First-principles data

Compound & Space group & Case & Method & Remark & Result \\
\hline
Ca$_{6}$IrAg$_{5}$(100) slab & Cmmm, no. 65 & 7.6 Å film & N12 & doubtful: it includes the strain energy of another functional's geometry & surface energy 0.66 J/m² \\
BaAlNbO5 & C2/c & - & DFT-HSE06 & - & density 4.996 g/cm³; mean distance to the nearest neighbour 1.925 Å; lattice constant a 7.049 Å; lattice constant b 9.325 Å; lattice constant c 7.512 Å; β of the conventional cell 114.8 ° \\
ScNbGe(001) slab & I4/mmm, no. 139 & 22.2 Å film & DFT-r2SCAN & - & surface energy 1.02 J/m² \\
Cd$_{2}$SnO$_{4}$ & Pbam, no. 55 & neutral vacancy on the Sn sublattice ($\mathrm{V_{Sn}}$), 28-atom cell & r²SCANh & doubtful & calculated widest gap near the Fermi level 0.612 eV; calculated gap between filled and empty levels 0.612 eV \\